Simulation summary

Q: What does r²SCAN give for Cr2Fe in Fmmm (remark: doubtful: the cells may be in different spin or electronic states, so their differences needn't come from the stated change)?
A: The net magnetic moment μ is 0.7 μB/atom.

Q: What does HSE06 give for the (11-20) surface plane of CeGa2 in P6/mmm (t_film = 6.3 Å) (remark: doubtful: it includes the strain energy of another functional's geometry)?
A: The surface energy per unit area is 1.2 J/m².

Task: estimate the r²SCAN result for Ta substituting for Ge (site 2 of 2) in Ge in P43212 (2.08% Ta).
Answer: a-axis lattice constant 5.966 angstrom, unit-cell edge length c 7.044 angstrom, mean distance between the dopant and its 4 nearest neighbours 2.583 angstrom and ΔV/V (per-atom volumes) -0.211 %

Q: What does HSE06+D3(BJ) give for Ni_Cu in CuAu-ordered copper aluminum diselenide (1 out of 8) (remark: doubtful: it includes the strain energy of another functional's geometry)?
A: The energy of substitution is -0.2 eV.